Calculations on magnesium at the Σ3 (111) coherent twin boundary with a [1-10] tilt axis in fcc iridium (1.3 solute atoms per nm²) with r²SCAN (remark: this method missed its lab check) yield a segregation energy from its most stable site in bulk Ir (negative if bound) (most stable site) of -0.19 eV.